Task: estimate the GGA-PBEsol result for MnFe7 (space group Cmmm).
Answer: energy of formation 0.02 eV per atom

Q: What does HLE17 give for a neutral native Mg interstitial in Mg7Ga4 (space group P-6m2) (33-atom cell)?
A: The density of states within about 0.4 eV of the Fermi level is 0.327 states/eV per atom.

Q: What does HSEsol give for a (110)-oriented surface of Ru4FeGa5 (space group P4/mmm) (4.2 Å film)?
A: The density of states within about 0.2 eV of the Fermi level is 0.431 states/eV per atom and the largest spin moment on one atom is 3.137 μB.

Task: estimate the r²SCAN result for La3Rh2In3 (space group P-62m).
Answer: computed band gap 0.00 eV